r2SCAN+rVV10 run on ordered Rb0.25Na0.5Li0.25Cl (Cmcm) finished: electrons per atom (filled shells, Rb 4p) = 6.0, band centre from the valence band top (filled shells, Rb 4p) = -8.42 eV, electrons per atom (filled shells, Cl 3p) = 5.8, band centre from the valence band top (filled shells, Cl 3p) = -0.89 eV
r2SCAN+rVV10 run on ordered Cs1.5Li0.5US3 (C2/m) finished: site moments (U) = 1.94 μB
DFT (r2SCAN) run on YMg16Al12 (R3m) finished: field gradient Vzz (Y) = -0.69 ×10²¹ V/m², field gradient's asymmetry (Y) = 0.00
hybrid DFT (HSE06) run on Ti2Se3 (R-3) finished: sizes of the largest moments within atomic spheres (Ti) = 0.82 μB
DFT (r2SCAN) run on Y3Sc (P63/mmc) finished: width of hyperbolic range = 0.00 eV, mean interband ε2 from 800 to 2500 nm = 26
r2SCAN+U run on Cu3Co3Te2O16 (P1) finished: formation energy = -0.9 eV/atom
DFT (r2SCAN) run on BaSc2Pt9 (R-3m) finished: states at the Fermi level per eV per atom of its element (Ba 5d) = 0.47, states at the Fermi level per eV per atom of its element (Sc 3d) = 0.74, states at the Fermi level per eV per atom of its element (Pt 5d) = 0.58
DFT (r2SCAN) run on Sr2MgSn2 (C2/m) finished: field gradient Vzz (Mg) = -0.49 ×10²¹ V/m², field gradient's asymmetry (Mg) = 0.57, quadrupole coupling size (Mg) = 2.34 MHz, highest NQR line (Mg) = 0.663 MHz
DFT (r2SCAN) run on WRh3Zn2 (P4/mmm) finished: elastic constant (C11) = 382 GPa, elastic constant (C12) = 131 GPa, elastic constant (C13) = 191 GPa, elastic constant (C33) = 265 GPa, elastic constant (C44) = 142 GPa, elastic constant (C66) = 96.9 GPa
DFT (r2SCAN) run on Ba2ZnIn3 (Cm) finished: bulk modulus = 34 GPa
DFT (r2SCAN) run on CuSb2 (Pnnm) (remark: metallic, and in good metals electrons carry most of the heat) finished: bulk over shear modulus = 3.08, longitudinal sound speed = 3.81 km/s, transverse sound speed = 1.81 km/s, mean sound speed = 2.04 km/s, Debye temperature = 213 K, minimum lattice thermal conductivity = 0.51 W/(m K)
DFT (r2SCAN) run on berthierite (FeSb2S4) finished: electron mass (along b) = 0.97 m_e, electron mass (along a) = 1.8 m_e, electron mass (along c) = 5.0 m_e
r2SCAN+rVV10 run on C12H11NO2S (P-1) finished: mean Bader basin volume (C) = 10.0 Å³, mean Bader basin volume (H) = 6.5 Å³, mean Bader basin volume (O) = 13.3 Å³, mean Bader basin volume (N) = 23.5 Å³, mean Bader basin volume (S) = 25.9 Å³
r2SCAN+rVV10 run on LiAc6Si2S14 (P3) finished: net spin moment (with spin-orbit coupling) = 0.00 μB per formula unit
DFT (r2SCAN) run on Pd7Bi3 (C2/m) finished: electrons per atom (filled shells, Pd 4d) = 9.4, band centre from the Fermi level (filled shells, Pd 4d) = -2.71 eV, electrons per atom (filled shells, Bi 6s) = 1.8, band centre from the Fermi level (filled shells, Bi 6s) = -11.17 eV, electrons per atom (filled shells, Bi 6p) = 3.0, band centre from the Fermi level (filled shells, Bi 6p) = -4.15 eV
DFT (r2SCAN) run on LaRhIrSb2 (P4/nmm) finished: net magnetic moment = 0.0 μB/atom